First-principles data

trimethylgallium adsorbed on clean TiC(100), molecularly adsorbed at 0.82 per nm² by r2SCAN+rVV10 (remark: at best metastable, as a reacted form is lower in r2SCAN+rVV10) → deformation energy of the substrate 0.11 eV, deformation energy of the adsorbate 0.78 eV, E_int between the deformed adsorbate and surface -2.43 eV, non-local van der Waals contribution to the adsorption energy -0.51 eV
EtOH adsorbed on bare diamond(100), with symmetric dimers (2×1), coverage 0.99 per nm², intact by r2SCAN+rVV10 (remark: a lower magnetic state wasn't used; at best metastable, as a reacted form is lower in r2SCAN+rVV10) → deformation energy of the substrate 0.01 eV, deformation energy of the adsorbate 0.01 eV, E_int between the deformed adsorbate and surface -0.44 eV, non-local van der Waals contribution to the adsorption energy -0.25 eV
Mo(CO)6-adsorbed hydroxylated bixbyite In2O3 (111) surface, 3.4 bridging OH groups/nm², molecularly adsorbed at 0.56 per nm² by r2SCAN+rVV10 → deformation energy of the substrate 1.08 eV, deformation energy of the adsorbate 1.76 eV, E_int between the deformed adsorbate and surface -3.78 eV, non-local van der Waals contribution to the adsorption energy -0.57 eV
PH3 adsorbed on bare Ge(111), with adatoms and rest atoms (2×2), coverage 0.60 per nm², intact by r2SCAN+rVV10 → deformation energy of the substrate 0.00 eV, deformation energy of the adsorbate 0.01 eV, E_int between the deformed adsorbate and surface -0.35 eV, non-local van der Waals contribution to the adsorption energy -0.16 eV, ΔZPE of adsorption 0.03 eV, maximum harmonic frequency of the adsorbate 2395 cm⁻¹
HfI4 on clean monoclinic HfO2(-111), molecularly adsorbed at 0.76 per nm² by r2SCAN+rVV10 → deformation energy of the substrate 2.77 eV, deformation energy of the adsorbate 2.66 eV, E_int between the deformed adsorbate and surface -9.32 eV, non-local van der Waals contribution to the adsorption energy -0.91 eV, ΔZPE of adsorption 0.02 eV, maximum harmonic frequency of the adsorbate 205 cm⁻¹
SiH3(NMe2) adsorbed on bare tetragonal W2N(001), of the β-Mo2N type, coverage 0.68 per nm², intact by r2SCAN+rVV10 (remark: partly dissociated, with a bond stretched by over 18%; the surface is metastable, as it has a lower form; at best metastable, as a reacted form is lower in r2SCAN+rVV10) → deformation energy of the substrate 0.44 eV, deformation energy of the adsorbate 3.75 eV, E_int between the deformed adsorbate and surface -7.01 eV, non-local van der Waals contribution to the adsorption energy -0.60 eV
C2H5SH adsorbed on bare Re(0001), molecularly adsorbed at 0.95 per nm² by r2SCAN+rVV10 (remark: at best metastable, as a reacted form is lower in r2SCAN+rVV10) → deformation energy of the substrate 0.16 eV, deformation energy of the adsorbate 0.03 eV, E_int between the deformed adsorbate and surface -2.09 eV, non-local van der Waals contribution to the adsorption energy -0.43 eV
Ru(EtCp)2 on bare Ti(0001), molecularly adsorbed at 0.84 per nm² by r2SCAN+rVV10 (remark: partly dissociated, with a bond stretched by over 18%; may include a change of the slab's magnetic state; the slab's magnetism is unchecked; the slab's magnetism is probably much exaggerated; at best metastable, as a reacted form is lower in r2SCAN+rVV10) → deformation energy of the substrate 1.89 eV, deformation energy of the adsorbate 11.06 eV, E_int between the deformed adsorbate and surface -17.93 eV, non-local van der Waals contribution to the adsorption energy -1.30 eV
CoCp2 adsorbed on Si0.5Ge0.5(100), with OH on each dimer's Si and H on its Ge, on alternate sides of the row, molecularly adsorbed at 0.82 per nm² by r2SCAN+rVV10 (remark: one random arrangement of the alloy) → deformation energy of the substrate 0.08 eV, deformation energy of the adsorbate 0.02 eV, E_int between the deformed adsorbate and surface -0.87 eV, non-local van der Waals contribution to the adsorption energy -0.42 eV
acetic acid adsorbed on α-quartz SiO2(0001) with 9.7 F per nm², molecularly adsorbed at 0.70 per nm² by r2SCAN+rVV10 → deformation energy of the substrate 0.18 eV, deformation energy of the adsorbate 0.01 eV, E_int between the deformed adsorbate and surface -0.65 eV, non-local van der Waals contribution to the adsorption energy -0.18 eV
Hf(NEtMe)4 adsorbed on bare Ta(110), molecularly adsorbed at 0.81 per nm² by r2SCAN+rVV10 → deformation energy of the substrate 0.77 eV, deformation energy of the adsorbate 1.87 eV, E_int between the deformed adsorbate and surface -6.02 eV, non-local van der Waals contribution to the adsorption energy -1.46 eV
ZrCl4 adsorbed on a hydroxylated MgO(111) surface with a bridging OH density of 13.1 nm⁻², molecularly adsorbed at 1.09 per nm² by r2SCAN+rVV10 → deformation energy of the substrate 1.55 eV, deformation energy of the adsorbate 3.24 eV, E_int between the deformed adsorbate and surface -7.42 eV, non-local van der Waals contribution to the adsorption energy -0.55 eV, ΔZPE of adsorption 0.03 eV, maximum harmonic frequency of the adsorbate 316 cm⁻¹
RuCp2 adsorbed on bare β-Si3N4(10-10), molecularly adsorbed at 0.76 per nm² by r2SCAN+rVV10 → deformation energy of the substrate 0.94 eV, deformation energy of the adsorbate 0.83 eV, E_int between the deformed adsorbate and surface -3.71 eV, non-local van der Waals contribution to the adsorption energy -0.58 eV
CH4 on unpassivated GaSb(110), molecularly adsorbed at 0.63 per nm² by r2SCAN+rVV10 → deformation energy of the substrate 0.00 eV, deformation energy of the adsorbate 0.00 eV, E_int between the deformed adsorbate and surface -0.18 eV, non-local van der Waals contribution to the adsorption energy -0.11 eV, ΔZPE of adsorption 0.02 eV, maximum harmonic frequency of the adsorbate 3141 cm⁻¹
XeF2 adsorbed on fluorinated anatase TiO2(101), with 5.2 terminal F and 5.2 bridging F per nm², coverage 0.86 per nm², intact by r2SCAN+rVV10 → deformation energy of the substrate 0.05 eV, deformation energy of the adsorbate 0.01 eV, E_int between the deformed adsorbate and surface -0.42 eV, non-local van der Waals contribution to the adsorption energy -0.19 eV, ΔZPE of adsorption 0.01 eV, maximum harmonic frequency of the adsorbate 547 cm⁻¹
hexafluorobutadiene adsorbed on a free monolayer of WS2, coverage 0.72 per nm², intact by r2SCAN+rVV10 → deformation energy of the substrate 0.00 eV, deformation energy of the adsorbate 0.06 eV, E_int between the deformed adsorbate and surface -0.52 eV, non-local van der Waals contribution to the adsorption energy -0.38 eV
SiMe3Cl adsorbed on InP(100)-(2×2), ending in P dimers with one H each, molecularly adsorbed at 0.72 per nm² by r2SCAN+rVV10 → deformation energy of the substrate 0.01 eV, deformation energy of the adsorbate 0.01 eV, E_int between the deformed adsorbate and surface -0.57 eV, non-local van der Waals contribution to the adsorption energy -0.33 eV
WF6 adsorbed on GaN(10-10), with one F on each top Ga and one H on each top N, coverage 1.01 per nm², intact by r2SCAN+rVV10 → deformation energy of the substrate 0.01 eV, deformation energy of the adsorbate 0.03 eV, E_int between the deformed adsorbate and surface -0.54 eV, non-local van der Waals contribution to the adsorption energy -0.27 eV
BCl3 on AlN(10-10) where each outermost Al holds one NH2 and each outermost N holds one H, molecularly adsorbed at 1.08 per nm² by r2SCAN+rVV10 → deformation energy of the substrate 0.65 eV, deformation energy of the adsorbate 1.65 eV, E_int between the deformed adsorbate and surface -4.04 eV, non-local van der Waals contribution to the adsorption energy -0.38 eV, ΔZPE of adsorption 0.03 eV, maximum harmonic frequency of the adsorbate 936 cm⁻¹
RuO4 on unpassivated, bare Pt(111), molecularly adsorbed at 0.94 per nm² by r2SCAN+rVV10 → deformation energy of the substrate 0.17 eV, deformation energy of the adsorbate 0.78 eV, E_int between the deformed adsorbate and surface -3.29 eV, non-local van der Waals contribution to the adsorption energy -0.49 eV, ΔZPE of adsorption -0.01 eV, maximum harmonic frequency of the adsorbate 943 cm⁻¹
hexafluorobutadiene adsorbed on bare In0.5Ga0.5As(110), molecularly adsorbed at 0.69 per nm² by r2SCAN+rVV10 (remark: the alloy is an ordered stand-in) → deformation energy of the substrate 1.12 eV, deformation energy of the adsorbate 4.13 eV, E_int between the deformed adsorbate and surface -6.51 eV, non-local van der Waals contribution to the adsorption energy -0.42 eV
Mo(CO)6 at the H-terminated 4H-SiC(0001) surface, one H atom per topmost Si, molecularly adsorbed at 1.02 per nm² by r2SCAN+rVV10 → deformation energy of the substrate 0.00 eV, deformation energy of the adsorbate 0.00 eV, E_int between the deformed adsorbate and surface -0.28 eV, non-local van der Waals contribution to the adsorption energy -0.27 eV
BCl3 on Co(0001) with every fcc hollow filled by H, molecularly adsorbed at 1.19 per nm² by r2SCAN+rVV10 → deformation energy of the substrate 0.00 eV, deformation energy of the adsorbate 0.00 eV, E_int between the deformed adsorbate and surface -0.40 eV, non-local van der Waals contribution to the adsorption energy -0.30 eV, ΔZPE of adsorption 0.01 eV, maximum harmonic frequency of the adsorbate 942 cm⁻¹
MoO2Cl2 adsorbed on zinc-blende ZnS(110), with one H2S for each top Zn, a third of them split into SH and H, coverage 0.82 per nm², intact by r2SCAN+rVV10 → deformation energy of the substrate 0.21 eV, deformation energy of the adsorbate 0.69 eV, E_int between the deformed adsorbate and surface -1.73 eV, non-local van der Waals contribution to the adsorption energy -0.34 eV, ΔZPE of adsorption 0.02 eV, maximum harmonic frequency of the adsorbate 1007 cm⁻¹